CuK2P [No. 63]
functional: the Bethe-Salpeter equation for an X-ray absorption spectrum (on r²SCAN's bands)
cross-section at the first peak of the P K edge by the Bethe-Salpeter equation: 0.22 Mb

CsPPbS4 [No. 62]
functional: the Bethe-Salpeter equation for an X-ray absorption spectrum (on r²SCAN's bands)
cross-section at the first peak of the P K edge by the Bethe-Salpeter equation: 0.87 Mb

elemental phosphorus [No. 2]
functional: the Bethe-Salpeter equation for an X-ray absorption spectrum (on r²SCAN's bands)
remark: at one of P's 12 sites
cross-section at the first peak of the P K edge by the Bethe-Salpeter equation: 0.80 Mb

MgP4Si2Zn [No. 82]
functional: the Bethe-Salpeter equation for an X-ray absorption spectrum (on r²SCAN's bands)
cross-section at the first peak of the P K edge by the Bethe-Salpeter equation: 0.24 Mb

α-BaO8P2Sn
functional: the Bethe-Salpeter equation for an X-ray absorption spectrum (on r²SCAN's bands)
cross-section at the first peak of the P K edge by the Bethe-Salpeter equation: 0.71 Mb

monoclinic SiP2O7 [P21/c]
functional: the Bethe-Salpeter equation for an X-ray absorption spectrum (on r²SCAN's bands)
remark: at one of P's 2 sites
cross-section at the first peak of the P K edge by the Bethe-Salpeter equation: 1.12 Mb

chalcopyrite-type BeP2Si
functional: the Bethe-Salpeter equation for an X-ray absorption spectrum (on r²SCAN's bands)
cross-section at the first peak of the P K edge by the Bethe-Salpeter equation: 0.25 Mb

Na3Sr3GaP4 [P63mc]
functional: the Bethe-Salpeter equation for an X-ray absorption spectrum (on r²SCAN's bands)
remark: at one of P's 2 sites
cross-section at the first peak of the P K edge by the Bethe-Salpeter equation: 0.22 Mb